LAK on r²SCAN geometries predicts that an O atom (bonded to 1 In, 2 Ga and 1 Zn; 3.78 Å from the defect) at an O vacancy holding two H (charge +2; as one H on metal and a hydroxyl; the missing O was bonded to 3 Ga; nearest metals Ga at 1.6 Å, Ga at 2.1 Å, Ga at 2.7 Å, Ga at 2.9 Å and In at 3.4 Å) in a-InGaZnO4 (cooling rate 3 K/ps) (remark: such values missed their lab check; a learned potential made the glass; includes a lasting rearrangement of the glass) has a quadrupole coupling C_Q of ¹⁷O of -2.86 MHz.